NiAg2Al5 (space group Pmm2) (+1.2% biaxial strain in the (001) plane) was studied in EAM (force field) (remark: doubtful: it relaxed to a cell whose proportions differ from the given one's by over 8%), where its energy relative to the unstrained cell equals 2.277 meV/atom and its mean in-plane stress, positive in tension equals 1.866 GPa.
Within PET-OMAD-S (machine-learned potential), cubic Ge1 Pb1 (space group F$\bar{4}$3m) (uniaxially strained by +1.6% along [111]) is found to have an energy relative to the unstrained cell of 0.889 meV/atom and a uniaxial stress, positive in tension of 0.582 GPa.